Computed values

The neutral point defect V_Zr (14-fold site) in Ga2 Ni1 Zr6 (#189) (periodic cell with 27 atoms) was studied in optB88-vdW, where its density of states within about 0.4 eV of the Fermi energy equals 1.123 states/eV per atom.
Within HSE06, KLaFe2O6 (P4/mmm) is found to have a density of states within about 0.4 eV of the Fermi energy of 0.084 states/eV per atom and a largest single-site spin moment (m_max) of 3.608 μ_B.
Ni4 W1 (#12) was studied in r2SCAN, where its density of states within about 0.4 eV of the Fermi energy equals 0.966 states/eV per atom.
Within PBEsol, the point defect Al_Si in Ga1 Ir2 Si1 Sr2 (#99) (1 out of 4) is found to have a density of states within about 0.4 eV of the Fermi energy of 0.449 states/eV per atom.
Within r2SCAN, the point defect Zr_Hf (next to 6 Fe, 6 Hf and 2 Rh) in Fe5 Hf6 Rh1 (#12) (1 out of 12) is found to have a density of states within about 0.4 eV of the Fermi energy of 0.496 states/eV per atom, a spin polarization near EF of 39.04 %, a total magnetic moment per cell of 2.955 μ_B and a largest single-site spin moment (m_max) of 0.939 μ_B.
Within r2SCAN, Mn substituting for Cr in Ta2CrB2 (P4/mbm) (1 in 6) is found to have a density of states within about 0.4 eV of the Fermi energy of 0.270 states/eV per atom.
Within WC, V3Al (Pm-3n) is found to have a density of states within about 0.4 eV of the Fermi energy of 1.486 states/eV per atom and a largest single-site spin moment (m_max) of 0.000 μ_B.
Within HSE06, the neutral point defect V_Sc in Ag1 Cu1 Sc1 Y1 (#99) (periodic cell with 32 atoms) is found to have a density of states within about 0.4 eV of the Fermi energy of 0.604 states/eV per atom.
Hf2Ta2TeSe (Imma) was studied in r2SCAN+D3(BJ), where its density of states within about 0.4 eV of the Fermi energy equals 0.553 states/eV per atom and its energy of mixing ΔE_mix (reference states: HfTaSe and HfTaTe, both in space group P4/nmm) equals 3.821 meV/atom.
Within optB88-vdW, Ir1 Sn2 (#225) is found to have a density of states within about 0.4 eV of the Fermi energy of 0.456 states/eV per atom.
Within LDA, the neutral point defect Ca_Ga in Ca5 Ga2 In1 (#69) (periodic cell with 32 atoms) is found to have a density of states within about 0.4 eV of the Fermi energy of 0.819 states/eV per atom.
Within AM05, Y2Pt3AlGe4 (P-4m2) is found to have a density of states within about 0.4 eV of the Fermi energy of 0.285 states/eV per atom.
The point defect W_Ti in Ir1 Ti3 Zr2 (#166) (1 out of 12) was studied in HSE06, where its density of states within about 0.4 eV of the Fermi energy equals 0.873 states/eV per atom.
The neutral point defect V_Pd (site 2 of 3) in Cu1 Ge3 Pd4 Sr2 (#115) (periodic cell with 30 atoms) was studied in PBEsol (remark: doubtful: it relaxed to a cell whose proportions differ from the given one's by over 8%), where its density of states within about 0.4 eV of the Fermi energy equals 0.516 states/eV per atom.
Within r2SCAN, Ag18 Ca9 Cd2 Ga16 (#107) (pair in the close arrangement) is found to have a density of states within about 0.4 eV of the Fermi energy of 0.466 states/eV per atom.
The neutral point defect V_Cu in Al4 Cu1 Rh3 (#47) (periodic cell with 32 atoms) was studied in BEEF-vdW, where its density of states within about 0.4 eV of the Fermi energy equals 0.382 states/eV per atom.